Simulation summary

compound, symmetry, case, method, remark, result
EuY2Sc2HfO8(O2)2, Cm, -, hybrid DFT (HSE06), -, calculated band gap 3.0 eV
AcGe3, I4/mmm, (301) surface, DFT (r2SCAN), -, surface energy 0.8 J/m²
CoOF(0 1 0) slab, Pmn21, -, r2SCAN+U, -, ionization potential 8.4 eV
Ti2W3N5, Cm, (20-1) surface, DFT (r2SCAN), -, surface energy 2.7 J/m²
KIr3O6, P-31m, -, DFT (r2SCAN), the magnetic order is undecided, net moment 0.1 μB per atom
LaBr2, P-3m1, -, r2SCAN+D4, -, bulk modulus 17 GPa
Lu7ScHf6N14, R-3, neutral nitrogen vacancy defect (Vac_N), DFT (r2SCAN), -, change of the net moment by a vacancy 0.00 μB
BaSi4O9, Ama2, -, "a learned potential, on a structure that the potential relaxed and DFT didn't", -, "volume by a learned potential, on a structure that it relaxed and DFT didn't 14.83 Å³ per atom; formation energy by a learned potential, on a structure that it relaxed and DFT didn't -3.233 eV per atom; energy above rivals by a learned potential, on a structure that it relaxed and DFT didn't 36 meV per atom"
Na5IO6, C2/m, -, DFT (r2SCAN), -, density 3.83 g/cm³; energy above competing phases -195 meV/atom; cohesive energy 3.44 eV/atom
V6TcRh, I4/mmm, (112) surface, DFT (r2SCAN), -, surface energy 3.1 J/m²
ZrRe3N6, P63/mcm, -, DFT (r2SCAN), -, volume 11 Å³ per atom
Al5Ge(1 1 1) slab, Cmmm, -, DFT (r2SCAN), -, surface energy 0.9 J/m²
Au2In22Ge9S44, P-1, -, r2SCANh, -, density 4.71 g/cm³; energy above competing phases 108 meV/atom
Sc2MoO6, P42/mnm, -, hybrid DFT (HSE06), -, volume 12 Å³ per atom
Sc3HfCu8, P4/mmm, -, DFT (r2SCAN), -, shear modulus 48 GPa; Young's modulus 127 GPa
CsTh2As2P(0001) slab, P-3m1, -, DFT (r2SCAN), -, surface energy 0.4 J/m²
Ba5O4Te, Cmmm, -, DFT (r2SCAN), -, density 5.38 g/cm³; cohesive energy 5.00 eV/atom
TaWSn, P4/nmm, -, DFT (r2SCAN), -, volume 19 Å³ per atom
LiNi5Zn2GeAs, R3m, -, hybrid DFT (HSE06), -, calculated band gap 0.0 eV
CaAg2O4, I41/a, -, DFT (r2SCAN), -, net moment 0.0 μB per atom
MoNiPd, Pmmn, "(110) surface, no spin", DFT (r2SCAN), -, surface energy 2.1 J/m²
ordered Mg0.5Cd0.5BeTe2, Pc, -, r2SCAN+rVV10, -, volume 28 Å³ per atom
Ti2ZnN(1 5 0) slab, Cmcm, -, DFT (r2SCAN), -, surface energy 1.8 J/m²
La2TiN3, C2/c, (010) surface, DFT (r2SCAN), -, surface energy 0.9 J/m²